DFT results

- tetragonal GeS2 [I-42d], (110) facet, thickness t = 5.9 Å: PBEsol electron affinity χ 4.6 eV
- monoclinic TaMo2ReS4Te4 [Pm]: PBEsol (remark: doubtful: it includes the strain energy of another functional's geometry) formation energy from the elements -0.6 eV/atom
- alpha-cristobalite GeO2 [P41212], (001) facet, thickness t = 5.5 Å: HSE06@PBE ionisation energy 9.5 eV
- cubic MnSe2 [Pa-3], neutral H at an interstitial site (H_i), supercell of 24 atoms, under selenium-rich conditions: PET-OMat-S (machine-learned potential) (remark: not the ground state) E_form 0.8 eV
- trigonal MoAlGe [P3212]: LAK DOS within ~0.4 eV of EF 0.441 states/eV per atom
- vacancy-ordered double perovskite Cs2SnCl6, (111) facet, thickness t = 6.0 Å: LDA ionisation energy 6.9 eV
- monoclinic ordered Mg0.5Cd0.5Cl2 [C2/m]: PBE+D3(BJ) lowest q = 0 optical phonon frequency ν_opt (minus sign if imaginary) 69.43 cm^-1, relative permittivity εr (electronic contribution, averaged over directions) 3.185, direction-averaged n(0) 1.785
- CuIn2 [C2/m], (010) surface, 8.6 Å film: PBEsol (remark: doubtful) DOS within ~0.2 eV of EF 0.517 states/eV per atom
- MoRu2Ir2Al4 [P3m1], neutral Al vacancy (next to 6 Al and 4 Ir), 36-atom cell: rev-vdW-DF2 (remark: doubtful: a label or description may not fit the structure that was computed) DOS within ~0.4 eV of EF 0.673 states/eV per atom
- Hg3S2Te [P3m1]: HSE06 calculated occupied-unoccupied gap 0.000 eV
- 1T-SnSe2 [P-3m1], atomically thin sheet, 1 layer thick: HSEsol ionisation energy 6.5 eV
- LaCuOSe [P4/nmm], (100) surface, 4.0 Å film: HSE06 electron affinity χ 2.5 eV